First-principles data

NiYAs (No. 194) by DFT-r2SCAN -> volume 18.1 Å³ per atom
tribarium diantimonide (No. 122) by r²SCAN+rVV10 -> net magnetic moment μ 0.00 μB/atom
Ga₄Ir₂Mn (No. 166) by DFT-r2SCAN -> volume 15.1 Å³ per atom
Sc₂CoSrS₆ (No. 12) by the learned potential PET-OMATPES, at its own relaxed structure and not DFT's -> MLIP-relaxed volume 21.45 Å³ per atom, ML-potential energy of formation for structures optimised with the same potential -1.675 eV atom⁻¹, MLIP energy above competing phases (MLIP-relaxed structures) 69 meV/atom
MgBeTe2 (I-42d) by r²SCAN+rVV10 -> volume 27.4 Å³ per atom
CuNiV₂ (No. 67) by DFT-r2SCAN -> net magnetic moment μ 0.00 μB/atom
Al₈MnB₁₈ (No. 166) by DFT-r2SCAN -> E_form -0.07 eV atom⁻¹
RaRhCuH6 (P63/m) by DFT-r2SCAN -> E_form -0.36 eV atom⁻¹
Mg₃YAsP₂ (No. 160) by r²SCAN+rVV10 -> E_form -1.05 eV atom⁻¹
VGa₂CoTe₆ (No. 5) by r²SCAN+rVV10 -> theoretical density 6.43 g cm⁻³, decomposition energy (negative if stable) 81 meV/atom, cohesive energy Ec 3.41 eV atom⁻¹, DOS at EF 0.25 per eV per atom
RuZrCoO₆ (No. 163) by r²SCAN+U -> theoretical density 6.15 g cm⁻³, decomposition energy (negative if stable) 170 meV/atom
rutile nickel(IV) oxide, (110) face by DFT-r2SCAN -> surface energy 0.69 J m⁻²
AgHf₂O₆B (No. 14) by DFT-r2SCAN -> computed bandgap 1.95 eV
BaSi(PO4)2 (C2/m) by diffusion Monte Carlo on cohesion (with LDA's fixed nodes, against r²SCAN) -> DMC correction to E_coh -0.01 eV atom⁻¹
TiRuTeO7 (P212121) by r²SCAN+rVV10 -> maximum magnetic moment on an individual atom 0.88 μ_B, saturation magnetic polarisation Js 0.00 T
CdNdCsTe₃ (No. 63), (041) face by r²SCAN+rVV10 -> surface energy 0.38 J m⁻²